Simulation summary

r²SCAN gives Nb2RuPtSn2 (I-42d) a K/G of 2.47, a compressional wave velocity of 5.16 km s⁻¹, a vt of 2.65 km s⁻¹, a mean acoustic wave velocity of 2.96 km s⁻¹, a θ_Debye of 325 K and a lower limit of lattice thermal conductivity of 0.79 W/m-K.
r²SCAN gives monoclinic Sc5Ga5Al2 (C2/m, No. 12) (remark: metallic, and in good metals electrons carry most of the heat) a K/G of 1.53, a compressional wave velocity of 5.78 km s⁻¹, a vt of 3.42 km s⁻¹, a mean acoustic wave velocity of 3.78 km s⁻¹, a θ_Debye of 425 K and a lower limit of lattice thermal conductivity of 1.0 W/m-K.
r²SCAN predicts that trigonal Mg2Pd3In (P-3m1, No. 164) (remark: metallic, and in good metals electrons carry most of the heat) has a K/G of 3.65, a compressional wave velocity of 4.39 km s⁻¹, a vt of 1.97 km s⁻¹, a mean acoustic wave velocity of 2.22 km s⁻¹, a θ_Debye of 261 K and a lower limit of lattice thermal conductivity of 0.72 W/m-K.
r²SCAN predicts that tetragonal Cu5SnAs (P4/mmm, No. 123) (remark: metallic, and in good metals electrons carry most of the heat) has a K/G of 3.73, a compressional wave velocity of 4.38 km s⁻¹, a vt of 1.95 km s⁻¹, a mean acoustic wave velocity of 2.20 km s⁻¹, a θ_Debye of 268 K and a lower limit of lattice thermal conductivity of 0.77 W/m-K.
r²SCAN gives tetragonal SrPt4Zn8 (I4/mmm, No. 139) (remark: metallic, and in good metals electrons carry most of the heat) a K/G of 2.74, a compressional wave velocity of 4.06 km s⁻¹, a vt of 2.01 km s⁻¹, a mean acoustic wave velocity of 2.26 km s⁻¹, a θ_Debye of 265 K and a lower limit of lattice thermal conductivity of 0.70 W/m-K.
r²SCAN+rVV10 predicts that monoclinic Ba3NiAu (C2/m, No. 12) (remark: metallic, and in good metals electrons carry most of the heat) has a K/G of 1.82, a compressional wave velocity of 2.16 km s⁻¹, a vt of 1.22 km s⁻¹, a mean acoustic wave velocity of 1.35 km s⁻¹, a θ_Debye of 118 K and a lower limit of lattice thermal conductivity of 0.22 W/m-K.
r²SCAN predicts that SmPd3S4 (Pm-3n) (remark: metallic, and in good metals electrons carry most of the heat) has a K/G of 3.55, a compressional wave velocity of 4.89 km s⁻¹, a vt of 2.21 km s⁻¹, a mean acoustic wave velocity of 2.50 km s⁻¹, a θ_Debye of 279 K and a lower limit of lattice thermal conductivity of 0.73 W/m-K.
r²SCAN predicts that tetragonal CrAlP (I4mm, No. 107) has a K/G of 1.12, a compressional wave velocity of 8.59 km s⁻¹, a vt of 5.49 km s⁻¹, a mean acoustic wave velocity of 6.03 km s⁻¹, a θ_Debye of 781 K and a lower limit of lattice thermal conductivity of 2.1 W/m-K.
r²SCAN gives tetragonal Ca2Au3Ga4Al (P-4m2, No. 115) (remark: metallic, and in good metals electrons carry most of the heat) a K/G of 3.18, a compressional wave velocity of 3.79 km s⁻¹, a vt of 1.78 km s⁻¹, a mean acoustic wave velocity of 2.01 km s⁻¹, a θ_Debye of 220 K and a lower limit of lattice thermal conductivity of 0.56 W/m-K.
r²SCAN gives Co2Ni6Ir (C2/m) (remark: metallic, and in good metals electrons carry most of the heat) a K/G of 2.24, a compressional wave velocity of 5.76 km s⁻¹, a vt of 3.05 km s⁻¹, a mean acoustic wave velocity of 3.40 km s⁻¹, a θ_Debye of 454 K and a lower limit of lattice thermal conductivity of 1.3 W/m-K.
r²SCAN+rVV10 gives trigonal LaY2As3 (P-3m1, No. 164) (remark: metallic, and in good metals electrons carry most of the heat) a K/G of 1.51, a compressional wave velocity of 5.09 km s⁻¹, a vt of 3.02 km s⁻¹, a mean acoustic wave velocity of 3.34 km s⁻¹, a θ_Debye of 335 K and a lower limit of lattice thermal conductivity of 0.70 W/m-K.
r²SCAN predicts that tetragonal Pd7AsP2 (I4/mmm, No. 139) (remark: metallic, and in good metals electrons carry most of the heat) has a K/G of 5.90, a compressional wave velocity of 4.58 km s⁻¹, a vt of 1.70 km s⁻¹, a mean acoustic wave velocity of 1.93 km s⁻¹, a θ_Debye of 232 K and a lower limit of lattice thermal conductivity of 0.72 W/m-K.
r²SCAN gives La4Ge5Si2 (P2/m) (remark: metallic, and in good metals electrons carry most of the heat) a K/G of 1.65, a compressional wave velocity of 4.63 km s⁻¹, a vt of 2.68 km s⁻¹, a mean acoustic wave velocity of 2.97 km s⁻¹, a θ_Debye of 307 K and a lower limit of lattice thermal conductivity of 0.67 W/m-K.
r²SCAN predicts that monoclinic Ba2In2Sn2P (C2/m, No. 12) (remark: metallic, and in good metals electrons carry most of the heat) has a K/G of 1.96, a compressional wave velocity of 3.01 km s⁻¹, a vt of 1.66 km s⁻¹, a mean acoustic wave velocity of 1.85 km s⁻¹, a θ_Debye of 173 K and a lower limit of lattice thermal conductivity of 0.35 W/m-K.
r²SCAN+rVV10 gives monoclinic ordered WTe0.5Se1.5 (Pm, No. 6) a K/G of 1.64, a compressional wave velocity of 3.05 km s⁻¹, a vt of 1.77 km s⁻¹, a mean acoustic wave velocity of 1.96 km s⁻¹, a θ_Debye of 206 K and a lower limit of lattice thermal conductivity of 0.45 W/m-K.
r²SCAN gives tetragonal BaRu2Ga2C (P4/mmm, No. 123) (remark: metallic, and in good metals electrons carry most of the heat) a K/G of 1.31, a compressional wave velocity of 5.26 km s⁻¹, a vt of 3.23 km s⁻¹, a mean acoustic wave velocity of 3.57 km s⁻¹, a θ_Debye of 410 K and a lower limit of lattice thermal conductivity of 0.97 W/m-K.